When an isolated Sb impurity in orthorhombic PdSe₂ is calculated with r2SCAN+rVV10 (remark: it replaces Se), the heat of solution ΔH_sol at the solubility limit is 0.53 eV and the volume difference relative to the pure host is 2.0 Å³ per solute atom.
We ran DFT (r2SCAN) on a dilute Sb solute in PdIn in Pm-3m (remark: it replaces In) and found that its heat of solution ΔH_sol at the solubility limit is 0.65 eV and its volume difference relative to the pure host is 5.9 Å³ per solute atom.
We ran DFT (r2SCAN) on an isolated Nb impurity in Heusler GaPd₂Sc (remark: it replaces Sc) and found that its heat of solution ΔH_sol at the solubility limit is 0.81 eV and its volume difference relative to the pure host is -1.1 Å³ per solute atom.
When an isolated Y impurity in TiSi2-type TiGe₂ is calculated with DFT (r2SCAN) (remark: it replaces Ti), the heat of solution ΔH_sol at the solubility limit is 1.53 eV and the volume difference relative to the pure host is 16.0 Å³ per solute atom.
We ran DFT (r2SCAN) on an isolated As impurity in Cr₂Ta in P6₃/mmc, #194 (remark: it replaces Cr) and found that its heat of solution ΔH_sol at the solubility limit is 0.24 eV and its volume difference relative to the pure host is 0.4 Å³ per solute atom.
When an isolated Pt impurity in GaHf₂ in I4/mcm, #140 is calculated with DFT (r2SCAN) (remark: it replaces Ga), the heat of solution ΔH_sol at the solubility limit is 0.42 eV and the volume difference relative to the pure host is 0.0 Å³ per solute atom.
When an isolated Mn impurity in Pd₂FeSe₂ in Ibam, #72 is calculated with DFT (r2SCAN) (remark: it replaces Pd), the heat of solution ΔH_sol at the solubility limit is 0.44 eV, the volume difference relative to the pure host is 3.1 Å³ per solute atom and the solute magnetic moment is 4.0 Bohr magnetons.
When an isolated Sb impurity in CuZrGe₂ in P4/nmm, #129 is calculated with DFT (r2SCAN) (remark: it replaces Ge), the heat of solution ΔH_sol at the solubility limit is 0.02 eV and the volume difference relative to the pure host is 7.6 Å³ per solute atom.
When an isolated Sr impurity in fct PtCo is calculated with DFT (r2SCAN) (remark: it replaces Co), the heat of solution ΔH_sol at the solubility limit is 4.02 eV and the volume difference relative to the pure host is 18.3 Å³ per solute atom.
When a dilute Ag solute in Y8Si11 in Imm2 is calculated with DFT (r2SCAN) (remark: it replaces Si), the heat of solution ΔH_sol at the solubility limit is 0.42 eV and the volume difference relative to the pure host is 7.8 Å³ per solute atom.
When an isolated Rh impurity in A15 Cr₃Ge is calculated with DFT (r2SCAN) (remark: it replaces Cr), the heat of solution ΔH_sol at the solubility limit is 0.60 eV, the volume difference relative to the pure host is 13.3 Å³ per solute atom and the solute magnetic moment is 0.2 Bohr magnetons.
When dilute Ta at the Ti position in Ti₈CN₇ in Fm3̄m, #225 is calculated with DFT (r2SCAN), the heat of solution ΔH_sol at the solubility limit is 0.61 eV and the volume difference relative to the pure host is 2.7 Å³ per solute atom.
We ran DFT (r2SCAN) on an isolated As impurity in SnRhZr in P6̄2c, #190 (remark: it replaces Sn) and found that its heat of solution ΔH_sol at the solubility limit is 0.98 eV and its volume difference relative to the pure host is -6.1 Å³ per solute atom.
When an isolated Nb impurity in Zn₃Ca₅ in I4/mcm, #140 is calculated with DFT (r2SCAN) (remark: it replaces Ca), the heat of solution ΔH_sol at the solubility limit is 1.72 eV, the volume difference relative to the pure host is -22.0 Å³ per solute atom and the solute magnetic moment is 1.6 Bohr magnetons.
When an isolated Al impurity in In₂Sc₆O in Fm3̄m, #225 is calculated with DFT (r2SCAN) (remark: it replaces In), the heat of solution ΔH_sol at the solubility limit is 0.13 eV and the volume difference relative to the pure host is -4.0 Å³ per solute atom.